In2Al4AsP5 (P3m1); PET-OMat-S (machine-learned potential); polycrystalline transverse sound velocity 3.387 km/s; Θ_D (elastic) 394.1 K
thortveitite-type Y2Si2O7, Ti(Y) center, 1-in-8 replacement; r2SCAN; substitutional energy 2.76 eV
Zn6SSe5 (P3m1), neutral Se vacancy (site 1 of 5), 48-atom cell; PBE0@PBE (remark: doubtful); theoretical maximum bandgap in the neighbourhood of the Fermi energy 2.845 eV
wurtzite SiC, (10-10) facet, hydrogen-terminated film, 8.0 Å thick; WC (remark: doubtful: it includes the strain energy of another functional's geometry); surface energy referenced to the bulk and molecular H2 0.021 J/m²